Calculated properties

Within DFT (r2SCAN), ordered PbSnSe0.5Te1.5 in R-3m, rhombohedral is found to have an elastic stiffness c33 of 67.36 GPa, an elastic stiffness c44 of 43.90 GPa, an isotropic Poisson ratio (VRH) of 0.238, a polycrystalline longitudinal sound velocity of 3.392 km/s, a polycrystalline shear wave velocity of 1.988 km/s and a Debye temperature (elastic) of 206.3 K.